Calculated properties

ZrV<sub>2</sub>O<sub>6</sub>H<sub>2</sub> (No. 164)
functional: DFT-PBEsol
electron effective mass: 1.46 m_e

Al<sub>2</sub>TeSe, 2D sheet
functional: DFT-PBEsol
electron effective mass: 0.43 m_e

ZnCd<sub>2</sub>F<sub>2</sub>Br<sub>4</sub> (No. 139)
functional: DFT-PBEsol
electron effective mass: 0.26 m_e

CdI2 (R3m)
functional: PBE+D3(BJ)
electron effective mass: 0.78 m_e

CuAgAl2S2Se2 (P1)
functional: DFT (LDA)
electron effective mass: 0.17 m_e

Sb<sub>4</sub>Se<sub>3</sub>Te<sub>3</sub> (No. 12), 2D sheet, 2L
functional: PBE+D3(BJ)
electron effective mass: 0.10 m_e

Rb<sub>2</sub>Cu<sub>2</sub>Ti<sub>2</sub>PN<sub>3</sub> (No. 42)
functional: DFT-PBEsol
electron effective mass: 0.89 m_e

Cu<sub>6</sub>BrCl<sub>5</sub> (No. 157)
functional: GFN1-xTB (tight binding)
electron effective mass: 0.39 m_e